LiBeSb in F-43m
functional: a calculation of masses (PBEsol's bands fitted to HSE06's, with spin-orbit coupling)
HSE06 Fermi surface complexity factor for electrons: 8.1
electron density-of-states effective mass (HSE06): 1.74 m_0
HSE06 electron effective mass along the lightest direction: 0.43 m_0
largest principal electron effective mass (HSE06): 0.43 m_0
minimum vertical separation between the two lowest conduction bands near the CBM (HSE06): 0.23 eV
assured HSE06 conduction-band complexity factor: 8.1